Computed values

Formula  Symmetry  Case  Functional  Result
Ni-Ru-Cu-Al compound NiRu2Cu2Al5  Cm, monoclinic  -  PET-OMat-S (machine-learned potential)  elastic Debye temperature 421.5 K
Ta2NiAl3  R-3m  Pb substituting for Al, 1 in 12  LDA (VWN)  density of states within about 0.4 eV of the Fermi level 0.510 states/eV per atom